Calculated properties

crystal	space group	system	method	remark	defect formation energy [eV]
Ga3 In1 Se4	Pmm2	neutral antisite gallium on the indium sublattice (Ga_In), 32-atom cell, from the pure elements	PET-OMAD-S (machine-learned potential)	doubtful: it includes the strain energy of another functional's geometry	-0.09
Ni4 Sb3 Sn1 Sr2	P-4m2	neutral antisite tin on the nickel sublattice (Sn_Ni) (site 1 of 3), 30-atom cell, from the pure elements	MACE-MPA-0 (machine-learned potential)	-	1.23
Ca3 Mg1 O4	P4/mmm	neutral calcium vacancy defect (v_Ca) (site 2 of 2), 32-atom cell, from the pure elements	PBEsol	-	8.76
Ba5 Li1 Nb4 O15	R-3m	neutral niobium vacancy defect (v_Nb) (6-fold site), 25-atom cell, from the pure elements	HSE06	doubtful: it includes the strain energy of another functional's geometry	17.39
Hf1 Os1 P1	P31m	neutral phosphorus vacancy defect (v_P) (next to 3 Hf and 6 Os), 27-atom cell, from the pure elements	MS-B86bl	doubtful: it includes the strain energy of another functional's geometry	1.14
Cu1 Ni1 P2 Sr2	P-6m2	neutral phosphorus vacancy defect (v_P) (next to 3 Cu), 24-atom cell, from the pure elements	PBEsol	-	3.24
TiMoCN	P-3m1	neutral Ti vacancy (next to 6 C), 32-atom cell, from the pure elements	PET-MAD-S 1.6 (machine-learned potential)	-	4.91
Bi1 Cu1 Mo2 O8	P1	neutral native bismuth interstitial (Bi_i), 36-atom cell, from the pure elements	r2SCAN	-	2.02
Ag2 Au3 Sr1	P6/mmm	neutral strontium vacancy defect (v_Sr), 36-atom cell, from the pure elements	PBEsol	doubtful	2.73
Cd2Zn5S6Se	R3m	neutral Zn-on-Cd antisite (next to 4 S), 42-atom cell, from the pure elements	LDA	doubtful: it includes the strain energy of another functional's geometry	-0.25
Hg2 Se5 Zn3	Cm	neutral native selenium interstitial (Se_i), 30-atom cell, from the pure elements	LDA	doubtful: it includes the strain energy of another functional's geometry	1.24
Cd3 Mg2 O8 Zn3	Pm	neutral oxygen vacancy defect (v_O) (site 2 of 8), 32-atom cell, from the pure elements	SevenNet-l3i5 (machine-learned potential)	-	3.35
Ge1 Sn1 Te3	P-31m	neutral tin vacancy defect (v_Sn), 30-atom cell, from the pure elements	r2SCAN+rVV10	-	1.63
Ge1 Rb2 Zn1	Cmcm	neutral antisite zinc on the germanium sublattice (Zn_Ge), 32-atom cell, from the pure elements	WC	doubtful: it includes the strain energy of another functional's geometry	1.90
Al5 As4 Ga3 P4	R3m	neutral phosphorus vacancy defect (v_P) (site 3 of 4), 48-atom cell, from the pure elements	PBEsol	-	3.48
Ga2 In2 P1 Sb3	P3m1	neutral native phosphorus interstitial (P_i), 32-atom cell, from the pure elements	r2SCAN	doubtful	2.36
Al8 Au4 Ca1 Si1	P4mm	neutral gold vacancy defect (v_Au) (site 1 of 4), 28-atom cell, from the pure elements	PBEsol	-	2.74
Hf4 N8 Zr3	C2/m	neutral boron interstitial (B_i), 30-atom cell, from the pure elements	r2SCAN	doubtful	2.63
In3Ga3As2Sb4	P3m1	neutral As-on-In antisite (site 3 of 3), 36-atom cell, from the pure elements	r2SCAN+D3(BJ)	doubtful: it includes the strain energy of another functional's geometry	1.92
LaNi4Au	P-6m2	neutral La vacancy, 36-atom cell, from the pure elements	optB88-vdW	doubtful: it includes the strain energy of another functional's geometry	4.25
Ga3 In2 P1 Sb4	Cm	neutral gallium vacancy defect (v_Ga) (next to 3 P and 1 Sb), 30-atom cell, from the pure elements	HSE06	doubtful: it includes the strain energy of another functional's geometry	3.21
Ga1 La1 N1 Pd1	P4/nmm	neutral nitrogen vacancy defect (v_N), 32-atom cell, from the pure elements	rev-vdW-DF2	doubtful: it includes the strain energy of another functional's geometry	2.36
Cu1 In5 Se8	C2	neutral indium vacancy defect (v_In) (site 2 of 4), 28-atom cell, from the pure elements	r2SCAN	doubtful: it includes the strain energy of another functional's geometry	3.48
InGaAs2	Pmc21	neutral As-on-Ga antisite, 32-atom cell, from the pure elements	MACE-MPA-0 (machine-learned potential)	-	1.50
Ga3As2Sb	P-4m2	neutral Ga-on-As antisite (site 1 of 3), 24-atom cell, from the pure elements	r2SCAN	-	1.79
Mo6 V1	R-3m	neutral vanadium vacancy defect (Va_V), 28-atom cell, Mo-rich	HSE06	doubtful: it includes the strain energy of another functional's geometry	3.95
ZrMn2B2	I4/mmm	neutral B interstitial, 25-atom cell, from the pure elements	PBEsol	-	1.55
Ni5 Si1	Pmmn	neutral nickel vacancy defect (v_Ni) (site 2 of 3), 24-atom cell, Ni-rich	r2SCAN	-	1.32
Pd1 Rb2 Se2	Immm	neutral native selenium interstitial (Se_i), 35-atom cell, from the pure elements	PBEsol	-	0.70
VCoSi	R-3m	neutral V interstitial, 24-atom cell, from the pure elements	r2SCAN+rVV10	-	-0.70
Al2 Ba3 Sn3	P2_1/m	neutral tin vacancy defect (v_Sn) (3-fold site), 32-atom cell, from the pure elements	PBEsol	-	1.81
S1 Se3 Ta1 W1	P-6m2	neutral selenium vacancy defect (v_Se) (site 3 of 3), 36-atom cell, from the pure elements	optB88-vdW	doubtful: it includes the strain energy of another functional's geometry	3.12